{"compound": "amorphous Al2Hf2O7 on GaN", "method": "r2SCAN", "remark": "a learned potential made the glass", "insulator density [g/cm³]": 6.537, "insulator's optical permittivity": 3.517}
{"compound": "orthorhombic Cu2ZnSiS4(110) with a cubic TaC(100) overlayer", "method": "r²SCAN+rVV10", "shortest distance across [Å]": 2.30, "interface dipole [eV]": -0.46}
{"compound": "Pnma Sb2S3(100) on Pnma SrH2(100)", "method": "r²SCAN+rVV10 with HSE06 band edges", "valence offset (film less substrate) [eV]": 0.64, "conduction offset (film less substrate) [eV]": -1.78}
{"compound": "film of cubic AcH2(111) on wurtzite-stannite Cu2MgSiS4(010)", "method": "r²SCAN+rVV10 with HSE06 band edges", "remark": "this method failed a lab check: a barrier's change between two metals on one substrate", "electron barrier [eV]": 0.64, "hole barrier [eV]": 2.47}
{"compound": "Sb_Si substitutional impurity at the NiSi2(001)∥Si(001) interface", "system": "1.69×10¹⁴ per cm²", "method": "HSE06", "remark": "the Fermi level reaches a band edge; an idealized interface; the same calculation in r2SCAN failed its lab check", "electron barrier [eV]": -0.03, "hole barrier [eV]": 1.18}
{"compound": "tetragonal BiOF(001) deposited on rhombohedral CdCN2(01-12)", "method": "r²SCAN+rVV10 with HSE06 band edges", "valence offset (film less substrate) [eV]": -2.06}
{"compound": "Ga-doped ScSi(010)/Si(001) interface (Ga on Si site)", "system": "1.69×10¹⁴ per cm²", "method": "r2SCAN", "remark": "the Fermi level reaches a band edge; a lone dopant may differ; an idealized interface; this method failed its lab check", "shift of the electron barrier (doped less clean) [eV]": 0.04}
{"compound": "amorphous Al0.9Si0.1O1.55/GaN interface", "method": "dielectric-dependent PBE0", "remark": "a learned potential made the glass", "computed insulator gap [eV]": 7.502}